Calculated properties

[r²SCAN] amorphous InGaZnO4 of low density (4.75 g/cm³), Ga atom (neighbours O at 1.83, 1.89, 1.90, 2.02 and 2.12 Å; nearest metal Zn at 2.90 Å), defect-free, quenched sample 6 (remark: not checked against measurements; a learned potential made the glass): initial-state Ga 1s core-level shift (CLS) from the mean Ga binding energy in the defect-free film = -0.12 eV